First-principles data

crystal & case & method & remark & O 1s XPS binding energy shift (initial-state approximation) referenced to the mean of all O sites in the defect-free film [eV] & O 1s BE shift (initial state only, same atom, defective minus pristine) [eV] \\
\hline
Ga-Zn-O in the amorphous phase (Ga:Zn at. ratio 1:2) & O atom (bonded to 2 Ga and 1 Zn; 3.92 Å from the defect) at interstitial H (charge -1; as a hydroxyl; nearest metals Zn at 2.4 Å, Zn at 2.5 Å, Zn at 2.6 Å, Zn at 2.6 Å and Ga at 3.2 Å) & r2SCAN meta-GGA & not checked against measurements; a learned potential made the glass; metals trap two of the electrons, and in HSE06 such forms are almost never as stable as charge +1; includes a lasting rearrangement of the glass; without the cell's charged background, about 0.2 eV higher per unit of positive charge; with the core hole its sign may differ & 0.18 & 0.12 \\